First-principles data

Within DFT (r2SCAN), an O atom (bonded to 1 In, 1 Ga and 1 Zn; 3.66 Å from the defect) at interstitial H (charge -1; as a hydroxyl; nearest metals Ga at 2.3 Å, Zn at 2.4 Å, In at 2.6 Å, Zn at 2.9 Å and In at 3.0 Å) in a-InGaZnO4 (low density, 4.75 g/cc) (remark: such values missed their lab check; a learned potential made the glass; metals trap two of the electrons, and in HSE06 such forms are almost never as stable as charge +1) is found to have a NQCC C_Q for ¹⁷O of 3.11 MHz and an asymmetry η_Q of the quadrupole coupling tensor of 0.67.